Simulation summary

tetragonal Cr₂CuO₄ [I4₁/amd, #141]
functional: r²SCAN+U
mean linear CTE at 300 K (r2SCAN+U, full QHA): 10.7 ppm/K
percentage of the positive CTE contribution offset by negative-Grüneisen modes at 300 K (r2SCAN+U): 0.00 %

CaCrLaO₆Ti [Pc, #7]
functional: r²SCAN+U
mean linear CTE at 300 K (r2SCAN+U, full QHA): 8.2 ppm/K
percentage of the positive CTE contribution offset by negative-Grüneisen modes at 300 K (r2SCAN+U): 0.00 %

spinel GeNi₂O₄
functional: r²SCAN+U
mean linear CTE at 300 K (r2SCAN+U, full QHA): 6.1 ppm/K
percentage of the positive CTE contribution offset by negative-Grüneisen modes at 300 K (r2SCAN+U): 0.00 %